Within r2SCAN+U, Magnéli phase Ti6O11 is found to have a bulk modulus of 192 GPa.